Calculations on an F atom (bonded to Si; 0.1 Å above the adsorbate-free surface's top heavy atom; one of 3 alike) of intact adsorbed SiF4 on Si(100)(2×1) with 0.5 ML NH2 and 0.5 ML H paired on each dimer, with NH2 confined to one side of the row (surface coverage 0.85 nm⁻²) with r2SCAN+rVV10 yield an internuclear distance of the fluorine-silicon bond of 1.61 angstrom.